{"compound": "Zr₂MnNi₂", "space_group": "#71", "method": "r²SCAN", "Zr 4d partial density of states at the Fermi level per eV per Zr atom": 1.11, "Mn 3d partial density of states at the Fermi level per eV per Mn atom": 0.45, "Ni 3d partial density of states at the Fermi level per eV per Ni atom": 0.45}
{"compound": "Y3CoSi3", "space_group": "C2/m", "method": "r²SCAN", "Y 4d partial density of states at the Fermi level per eV per Y atom": 0.71, "Co 3d partial density of states at the Fermi level per eV per Co atom": 0.58, "Si 3p partial density of states at the Fermi level per eV per Si atom": 0.20}
{"compound": "LuNiB₄", "space_group": "#55", "method": "r²SCAN", "Lu 5d partial density of states at the Fermi level per eV per Lu atom": 0.29, "Lu 4f partial density of states at the Fermi level per eV per Lu atom": 0.008, "Ni 3d partial density of states at the Fermi level per eV per Ni atom": 0.71, "B 2p partial density of states at the Fermi level per eV per B atom": 0.16}
{"compound": "Gd₂Ir₃Ge₅", "space_group": "#72", "method": "r²SCAN", "Gd 5d partial density of states at the Fermi level per eV per Gd atom": 0.40, "Gd 4f partial density of states at the Fermi level per eV per Gd atom": 0.038, "Ir 5d partial density of states at the Fermi level per eV per Ir atom": 0.33, "Ge 4s partial density of states at the Fermi level per eV per Ge atom": 0.032, "Ge 4p partial density of states at the Fermi level per eV per Ge atom": 0.23}
{"compound": "In₂Zr₂TiS₆", "space_group": "#12", "method": "r²SCAN", "In 5s partial density of states at the Fermi level per eV per In atom": 0.017, "In 5p partial density of states at the Fermi level per eV per In atom": 0.047, "Zr 4d partial density of states at the Fermi level per eV per Zr atom": 0.47, "Ti 3d partial density of states at the Fermi level per eV per Ti atom": 1.04, "S 3p partial density of states at the Fermi level per eV per S atom": 0.056}
{"compound": "Ba3MgGa4", "space_group": "Pmmn", "method": "r²SCAN", "Ba 5d partial density of states at the Fermi level per eV per Ba atom": 0.54, "Ga 4s partial density of states at the Fermi level per eV per Ga atom": 0.018, "Ga 4p partial density of states at the Fermi level per eV per Ga atom": 0.27}
{"compound": "Nb₃AsSe₃", "space_group": "#176", "method": "r²SCAN", "Nb 4d partial density of states at the Fermi level per eV per Nb atom": 0.96, "As 4s partial density of states at the Fermi level per eV per As atom": 0.004, "As 4p partial density of states at the Fermi level per eV per As atom": 0.17, "Se 4p partial density of states at the Fermi level per eV per Se atom": 0.18}
{"compound": "CaGeP", "space_group": "#129", "method": "r²SCAN", "Ca 3d partial density of states at the Fermi level per eV per Ca atom": 0.10, "Ge 4s partial density of states at the Fermi level per eV per Ge atom": 0.042, "Ge 4p partial density of states at the Fermi level per eV per Ge atom": 0.32, "P 3p partial density of states at the Fermi level per eV per P atom": 0.26}
{"compound": "ordered Sc₃In₀.₇₅Ga₀.₂₅", "space_group": "#123", "method": "r²SCAN", "Sc 3d partial density of states at the Fermi level per eV per Sc atom": 0.69, "In 5s partial density of states at the Fermi level per eV per In atom": 0.003, "In 5p partial density of states at the Fermi level per eV per In atom": 0.16, "Ga 4s partial density of states at the Fermi level per eV per Ga atom": 0.003, "Ga 4p partial density of states at the Fermi level per eV per Ga atom": 0.16}
{"compound": "YZn2Sn2", "space_group": "Cmcm", "method": "r²SCAN", "Y 4d partial density of states at the Fermi level per eV per Y atom": 0.40, "Zn 3d partial density of states at the Fermi level per eV per Zn atom": 0.005, "Sn 5s partial density of states at the Fermi level per eV per Sn atom": 0.036, "Sn 5p partial density of states at the Fermi level per eV per Sn atom": 0.25}
{"compound": "Y₂Co₂Ge₃", "space_group": "#63", "method": "r²SCAN", "Y 4d partial density of states at the Fermi level per eV per Y atom": 0.35, "Co 3d partial density of states at the Fermi level per eV per Co atom": 0.40, "Ge 4s partial density of states at the Fermi level per eV per Ge atom": 0.010, "Ge 4p partial density of states at the Fermi level per eV per Ge atom": 0.12}
{"compound": "VRh₂Cu", "space_group": "#59", "method": "r²SCAN", "V 3d partial density of states at the Fermi level per eV per V atom": 0.86, "Rh 4d partial density of states at the Fermi level per eV per Rh atom": 0.47, "Cu 3d partial density of states at the Fermi level per eV per Cu atom": 0.10}
{"compound": "Zr₆PtSi₂", "space_group": "#189", "method": "r²SCAN", "Zr 4d partial density of states at the Fermi level per eV per Zr atom": 1.02, "Pt 5d partial density of states at the Fermi level per eV per Pt atom": 0.21, "Si 3p partial density of states at the Fermi level per eV per Si atom": 0.14}
{"compound": "TiCuAu₄", "space_group": "#47", "method": "r²SCAN", "Ti 3d partial density of states at the Fermi level per eV per Ti atom": 1.57, "Cu 3d partial density of states at the Fermi level per eV per Cu atom": 0.14, "Au 5d partial density of states at the Fermi level per eV per Au atom": 0.095}
{"compound": "W₂RuB₂", "space_group": "#128", "method": "r²SCAN", "W 5d partial density of states at the Fermi level per eV per W atom": 0.37, "Ru 4d partial density of states at the Fermi level per eV per Ru atom": 0.45, "B 2p partial density of states at the Fermi level per eV per B atom": 0.049}
{"compound": "Sr₃Ca₅Mn₃Fe₅O₂₄", "space_group": "#1", "method": "r2SCAN+U", "Sr 4d partial density of states at the Fermi level per eV per Sr atom": 0.005, "Ca 3d partial density of states at the Fermi level per eV per Ca atom": 0.005, "Mn 3d partial density of states at the Fermi level per eV per Mn atom": 0.089, "Fe 3d partial density of states at the Fermi level per eV per Fe atom": 0.15, "O 2p partial density of states at the Fermi level per eV per O atom": 0.14}
{"compound": "La₂Mg₄RuCu", "space_group": "#38", "method": "r²SCAN", "La 5d partial density of states at the Fermi level per eV per La atom": 1.15, "La 4f partial density of states at the Fermi level per eV per La atom": 0.12, "Ru 4d partial density of states at the Fermi level per eV per Ru atom": 0.66, "Cu 3d partial density of states at the Fermi level per eV per Cu atom": 0.075}
{"compound": "La₂Pd₃Sb", "space_group": "#194", "method": "r²SCAN", "La 5d partial density of states at the Fermi level per eV per La atom": 0.26, "La 4f partial density of states at the Fermi level per eV per La atom": 0.033, "Pd 4d partial density of states at the Fermi level per eV per Pd atom": 0.19, "Sb 5s partial density of states at the Fermi level per eV per Sb atom": 0.005, "Sb 5p partial density of states at the Fermi level per eV per Sb atom": 0.13}
{"compound": "Sc₄RuInGa₂", "space_group": "#166", "method": "r²SCAN", "Sc 3d partial density of states at the Fermi level per eV per Sc atom": 0.42, "Ru 4d partial density of states at the Fermi level per eV per Ru atom": 0.61, "In 5s partial density of states at the Fermi level per eV per In atom": 0.018, "In 5p partial density of states at the Fermi level per eV per In atom": 0.26, "Ga 4s partial density of states at the Fermi level per eV per Ga atom": 0.064, "Ga 4p partial density of states at the Fermi level per eV per Ga atom": 0.13}
{"compound": "Sr₂Cu₄Sn₃Ge", "space_group": "#115", "method": "r²SCAN", "Sr 4d partial density of states at the Fermi level per eV per Sr atom": 0.38, "Cu 3d partial density of states at the Fermi level per eV per Cu atom": 0.12, "Sn 5s partial density of states at the Fermi level per eV per Sn atom": 0.050, "Sn 5p partial density of states at the Fermi level per eV per Sn atom": 0.54, "Ge 4s partial density of states at the Fermi level per eV per Ge atom": 0.090, "Ge 4p partial density of states at the Fermi level per eV per Ge atom": 0.41}
{"compound": "Fe₄Pd₁₅Sn", "space_group": "#123", "method": "r²SCAN", "Fe 3d partial density of states at the Fermi level per eV per Fe atom": 0.30, "Pd 4d partial density of states at the Fermi level per eV per Pd atom": 0.36, "Sn 5s partial density of states at the Fermi level per eV per Sn atom": 0.056, "Sn 5p partial density of states at the Fermi level per eV per Sn atom": 0.22}
{"compound": "TaCr2", "space_group": "Fd-3m", "method": "r²SCAN", "Ta 5d partial density of states at the Fermi level per eV per Ta atom": 0.54, "Cr 3d partial density of states at the Fermi level per eV per Cr atom": 0.88}
{"compound": "Sc₃GaAl₃", "space_group": "#44", "method": "r²SCAN", "Sc 3d partial density of states at the Fermi level per eV per Sc atom": 0.79, "Ga 4s partial density of states at the Fermi level per eV per Ga atom": 0.022, "Ga 4p partial density of states at the Fermi level per eV per Ga atom": 0.19, "Al 3p partial density of states at the Fermi level per eV per Al atom": 0.20}
{"compound": "Ti₄SiPN₂", "space_group": "#187", "method": "r²SCAN", "Ti 3d partial density of states at the Fermi level per eV per Ti atom": 0.55, "Si 3p partial density of states at the Fermi level per eV per Si atom": 0.24, "P 3p partial density of states at the Fermi level per eV per P atom": 0.067, "N 2p partial density of states at the Fermi level per eV per N atom": 0.054}